DFT results

DFT-HSE06 run on orthorhombic Ca₃BCNCl₂ (Pnma) finished: calculated band gap = 3.08 eV
DFT-r2SCAN run on cubic YNbAl₄ (F4̄3m) finished: absorption of a small sphere in water (400 to 700 nm) = 9.3 μm²/μm³, absorption of a small sphere in water (700 to 1350 nm) = 2.8 μm²/μm³